DFT results

CsAlI₄ in I4̄2m was studied in r2SCAN+rVV10, where its total magnetic moment per atom equals 0.0 μ_B/atom.

Lu₂W₃O₁₂ in R32 was studied in GGA-PBE, where its total magnetic moment per atom equals 0.0 μ_B/atom.

RbV₂HTe₂ in P4/mmm was studied in r²SCAN, where its total magnetic moment per atom equals 0.0 μ_B/atom.

Within r2SCAN+rVV10, RbBaBi in Pnma is found to have a total magnetic moment per atom of 0.0 μ_B/atom.